DFT results

single-atom F adsorbate on the Ir(211) facet / detailed balance with unit sticking on rev-vdW-DF2 (remark: this method missed its lab check on binding energies) / log10(k_des/s⁻¹) at 200 °C: -30.3 / log10(k_des/s⁻¹) at 300 °C: -22.5 / log10(k_des/s⁻¹) at 400 °C: -17.0